compound & space group & system & theory & remark & result \\
\hline
α-quartz silica & - & C_Si center, q = +1, point group C1 & PBEsol at r2SCAN's lattice & - & mean separation of the defect's carbon atom from 3 neighbouring oxygen atoms 1.286 angstrom \\
alpha-alumina & R-3c & C_Al–Zr_Al, q = +2, point group C3 & r²SCAN & - & mean separation of the defect's carbon atom from 3 neighbouring oxygen atoms 1.298 angstrom; net spin magnetic moment 0 μ_B \\
β-gallium oxide & - & C_O center, charge state +4, 4-fold coordinated Ga site and 3-fold coordinated O site, C1 symmetry & RPBE at r2SCAN's lattice & further local modes may be missing & average C–O bond length (3 bonds of the defect C, 80-site supercell, single k-point) 1.300 angstrom \\